Simulation summary

formula	space group	functional	DOS within ~0.4 eV of E_F [states/eV per atom]	G_Hill [GPa]	modulus of elasticity (Hill average) [GPa]
monoclinic titanium niobium nitride Ti₂NbN₃	C2/m	LDA	0.419	194.3	486.8